Computed values

[RPBE] γ-BrCu(110) surface in F-43m, 4.0 Å thick layer: electron affinity χ = 2.50 eV
[PBEsol+D3(BJ)] AlBr3 in C2/m, isolated sheet, 1 monolayer: electron affinity χ = 2.67 eV
[GGA-PBE] ordered Sn0.5Ge0.25Si0.25(001) surface in C2/m, 7.5 Å thick hydrogen-passivated film: electron affinity χ = 4.11 eV
[HSE] AlN, isolated sheet: electron affinity χ = 2.07 eV
[GGA-PBE] ordered GaAs0.8Sb0.2(100) surface in Imm2, 8.1 Å thick layer: electron affinity χ = 3.89 eV
[HSEsol] ordered Si0.5Ge0.25Sn0.25(11-20) surface in P3m1, 10.3 Å thick hydrogen-passivated film: electron affinity χ = 3.32 eV
[r²SCAN] HfS3 in P2_1/m, isolated sheet, 1 monolayer: electron affinity χ = 4.74 eV
[PBE+D4] Bi2Se3, isolated sheet: electron affinity χ = 5.00 eV
[GGA-PBEsol] NbO4Y(001) surface in P2/c, 7.9 Å thick layer: electron affinity χ = 3.65 eV
[SCAN] ReS3TeV in Pmn2_1, isolated sheet, 1 monolayer (remark: doubtful): electron affinity χ = 3.81 eV
[GGA-PBE] SnSiGe2 in P3m1, (11-20) surface, 4.1 Å film, hydrogen-capped: electron affinity χ = 2.88 eV
[HSE06@PBE] MgHgSeTe in R3m, (11-20) surface, 8.9 Å film: electron affinity χ = 3.77 eV